When an In atom (bonded to 5 O; 2.72 Å from the defect) at an O vacancy holding two H (charge +2; as one H on metal and a hydroxyl; the missing O was bonded to 2 In and 2 Zn; nearest metals Zn at 1.9 Å, Zn at 2.0 Å, In at 2.3 Å, In at 2.7 Å and Ga at 3.5 Å) in low-density a-InGaZnO4 (ρ = 5.24 g/cm³) is calculated with HSE06 on r2SCAN geometries (remark: such values missed their lab check, which had only other elements; a learned potential made the glass), the quadrupole coupling C_Q of ¹¹⁵In is 268 MHz.